MnCu2O5 (C2/m), neutral Cu vacancy (4-fold site), 32-atom cell
functional: r2SCAN
density of states within about 0.4 eV of the Fermi level: 0.339 states/eV per atom
spin polarisation near the Fermi level: 10.23 %
net spin moment of the cell: 5.107 μB
largest spin moment on one atom: 0.668 μB

ZrNbFe$_2$As$_2$ (Pmn2$_1$, #31)
functional: PET-OMat-S (machine-learned potential)
elastic Debye temperature: 432.4 K

Cd$_2$Zn$_4$S$_2$Te$_3$Se (Cm, #8)
functional: mTASK
electron effective mass: 0.19 m_e

CaHf$_2$Ir$_2$ (I4/mmm, #139), (1 0 0) face, 4.4 Å film
functional: PET-OMat-S (machine-learned potential)
surface energy: 1.25 J/m2

Ti$_3$AsSe$_3$ (P6$_3$/m, #176), (11$\bar{2}$0) face, 9.8 Å film
functional: LDA
density of states within about 0.2 eV of the Fermi level: 0.637 states/eV per atom

TiV$_2$Ge$_2$ (P4/mbm, #127)
functional: r2SCAN
volume: 14.5 Å³/atom

fcc iron, substitutional Pt, 1 in 27
functional: PET-OMat-S (machine-learned potential)
substitution energy: -0.24 eV

Sb2Te5 (C2/m), sheet, 3 layers
functional: rVV10
calculated band gap: 0.45 eV

HgMg$_2$S$_2$Te (P3m1, #156)
functional: AK13
hole mass (harmonic mean over directions): 0.420 m_e

Pt$_2$AgIrCu$_4$Al$_{12}$ (Cm, #8)
functional: PBEsol
volume: 15.4 Å³/atom

CaSc$_2$In$_3$ (P4/mmm, #123), Ca-site La, 1 in 4
functional: r2SCAN
lattice constant a: 3.645 Å
lattice constant c: 11.03 Å
mean distance from the doped site to its 14 nearest neighbours: 3.512 Å
change in volume per atom: 1.042 %

Pt3SeS5, Al substituting for Pt (next to 6 S) in a sheet, 1 in 9
functional: r2SCAN
remark: doubtful
work function: 6.32 eV

LaYRh$_2$Ge$_4$ (C2/m, #12), Ge-site Sn (site 2 of 3), 1 in 16
functional: r²SCAN+SOC
remark: doubtful: it includes the strain energy of another functional's geometry
substitution energy: 0.45 eV

RbKAuP (Amm2)
functional: HSE06
calculated widest gap near the Fermi level: 1.428 eV
calculated gap between filled and empty levels: 1.428 eV

MgY$_3$Ni$_8$ (Cm, #8), neutral Ni vacancy (site 2 of 4), 36-atom cell
functional: r2SCAN
mean outward shift of the defect site's first shell of neighbours: 0.032 Å
largest shift of a host atom: 0.069 Å

La$_2$FeAlO$_6$ (I4/m, #87), Fe-site Zn, 1 in 4
functional: PBEsol
remark: not the ground state
net spin moment of the cell: 14 μB
largest spin moment on one atom: 3.797 μB

BaAl2Se2Te2 (Cccm)
functional: MACE-MPA-0 (machine-learned potential)
shear modulus (Hill average): 10.04 GPa
Young's modulus (Hill average): 26.36 GPa
Poisson's ratio (Hill average): 0.312
longitudinal speed of sound in a polycrystal: 2.954 km/s
transverse speed of sound in a polycrystal: 1.543 km/s
elastic Debye temperature: 158.6 K

Ru$_5$CuAl$_6$ (C2/m, #12), Al-site Si (next to 6 Al, 2 Cu and 6 Ru), 1 in 12
functional: HSE06
substitution energy: -0.47 eV

MnCr2GeTe6 (R3), Sn substituting for Cr (site 1 of 2), 1 in 6
functional: r2SCAN
density of states within about 0.4 eV of the Fermi level: 0.354 states/eV per atom
spin polarisation near the Fermi level: 52.95 %
net spin moment of the cell: 24.27 μB
largest spin moment on one atom: 3.730 μB

NbVAl6 (P4/mmm)
functional: PBEsol+DMFT
largest lasting moment of a d shell in the paramagnet: 0.153 μB
largest instantaneous moment of a d shell: 1.842 μB

Ag$_2$In, slab cut parallel to the (001) plane, about 12 Å thick ({0001} on the underlying hexagonal axes)
functional: r2SCAN
density of states within about 0.2 eV of the Fermi level: 0.272 states/eV per atom

Zr$_3$Ti$_2$TaN$_6$ (C2/m, #12), (0 1 0) face, 9.4 Å film
functional: r2SCAN
work function: 2.66 eV

CoInAgCu$_2$ (Cmcm, #63)
functional: r2SCAN
density of states within about 0.4 eV of the Fermi level: 0.403 states/eV per atom
spin polarisation near the Fermi level: -27.31 %
largest spin moment on one atom: 1.877 μB

BeHg$_5$Te$_6$ (Cm, #8), (0 1 0) face, 20.2 Å film
functional: PBEsol
ionization potential: 4.85 eV